Compound	Method	Result
hexagonal WSe2(0001)/tetragonal Sr3Ti2O7(001)	r2SCAN+rVV10	work of separation W_sep 0.426 J/m2; shortest nearest-neighbour distance across the interface 3.29 Å; dipole potential step across the interface 0.422 eV
pyrite-type PdSb2(100)/cubic CrN(100)	r2SCAN+rVV10	shortest nearest-neighbour distance across the interface 2.74 Å; dipole potential step across the interface 0.608 eV
Cmcm Sr3Sn2O7(001) on I-42d CuInSe2(103)	r2SCAN+rVV10 with HSE06 band edges	valence band offset ΔEv (positive if lower in the substrate) -2.36 eV; conduction band offset ΔEc (positive if lower in the substrate) 1.03 eV
cubic TaC(100)/rhombohedral HgIn(11-20)	r2SCAN+rVV10	work of separation W_sep 1.16 J/m2; shortest nearest-neighbour distance across the interface 2.43 Å; contact potential difference (CPD) -0.275 eV